Calculated properties

formula  symmetry  theory  energy above hull (E_hull) [meV atom⁻¹]  density [g/cc]  measured
CaVO₃  P-1, #2  r2SCAN+U  11  4.28  CaVO3 (perovskite type, Pnma): density 4.291 g/cm³ (X-ray cell volume)
β-Mn2V2O7  C2/m  r2SCAN+U  0.0  3.84  density 3.79 g/cm³ (thortveitite type, pycnometry)